Simulation summary

We ran DFT-r2SCAN on V2RuB2 (P4/mbm) and found that its unscreened plasma energy of free electrons is 3.99 eV, its sunlight absorbed by an opaque piece is 40 %, its daylight through a 10 nm film is 17 %, its width of hyperbolic range is 0.00 eV and its mean interband ε2 from 800 to 2500 nm is 47.
When RaNi4O8 (R-3m, No. 166) is calculated with r2SCAN+U shifted to the HSE06 gap, the refractive index at 589 nm (across c) is 2.91 and the refractive index at 589 nm (along c) is 2.28.
We ran DFT-r2SCAN on NiPd2Se4 (C2/m, No. 12) and found that its plasma frequency is 3.88 eV, its rms Fermi velocity is 4.75 ×10⁵ m/s, its resistivity times mean free path is 16.7 ×10⁻¹⁶ Ω m², its lowest plasma frequency is 3.39 eV, its highest plasma frequency is 4.67 eV and its resistivity times mean free path along best axis is 12.0 ×10⁻¹⁶ Ω m².
When YSc2B6 (P6/mmm, No. 191) is calculated with DFT-r2SCAN, the states at the Fermi level is 0.29 per eV per atom.
When HoWB4 (Pbam) is calculated with DFT-r2SCAN, the hole mass (along c) is 0.15 m_e, the hole mass (along a) is 0.87 m_e and the hole mass (along b) is 2.3 m_e.
We ran r2SCAN shifted to the HSE06 gap on AgPdInF6 (P42nm) and found that its refractive index at long wavelengths is 1.66, its electronic permittivity is 2.74, its refractive index at 589 nm is 1.72, its birefringence at long wavelengths is 0.015, its birefringence at 589 nm is 0.012 and its Abbe number is 8.1.
We ran r2SCAN+rVV10 on C17H19ClO (P-1) and found that its energy above hull is 140 meV/atom, its cohesive energy is 4.85 eV/atom and its density is 1.33 g/cm³.
We ran DFT-r2SCAN on SrCaAl (Pnma, No. 62) and found that its mean Bader basin volume (Sr) is 24.7 Å³, its mean Bader basin volume (Ca) is 18.7 Å³ and its mean Bader basin volume (Al) is 61.4 Å³.
We ran DFT-r2SCAN on Ag5ZnF8 (I-4, No. 82) and found that its formation energy is -1.49 eV/atom.
When CaAl2SiO6 (P21/c, No. 14) is calculated with DFT-r2SCAN, the electrons per atom (filled shells, Al 3p) is 0.7, the band centre from the valence band top (filled shells, Al 3p) is -3.68 eV, the electrons per atom (filled shells, Si 3p) is 0.9, the band centre from the valence band top (filled shells, Si 3p) is -5.44 eV, the electrons per atom (filled shells, O 2p) is 5.2 and the band centre from the valence band top (filled shells, O 2p) is -2.85 eV.
We ran r2SCAN+rVV10 on Rh3Au2Bi8 (Cmmm, No. 65) and found that its mean Bader basin volume (Rh) is 19.7 Å³, its mean Bader basin volume (Au) is 25.4 Å³ and its mean Bader basin volume (Bi) is 26.8 Å³.
We ran DFT-r2SCAN on Ca2IrGa3 (R-3m, No. 166) and found that its plasma frequency is 5.01 eV, its rms Fermi velocity is 6.81 ×10⁵ m/s, its resistivity times mean free path is 13.9 ×10⁻¹⁶ Ω m², its lowest plasma frequency is 4.93 eV, its highest plasma frequency is 5.18 eV and its resistivity times mean free path along best axis is 13.3 ×10⁻¹⁶ Ω m².